Computed values

RuO4 adsorbed on Ru(10-15) precovered with 5.9 Si per nm², 1.35 nm² cell | rev-vdW-DF2 | minimum Ru-Ru bond length between adsorbate and surface 2.51 Å | nearest-neighbour Ru_ads–Si_surf distance 2.96 Å | nearest-neighbour O_ads–Ru_surf distance 1.93 Å | nearest-neighbour O_ads–Si_surf distance 1.64 Å | longest Ru-O bond length in the adsorbate 2.18 Å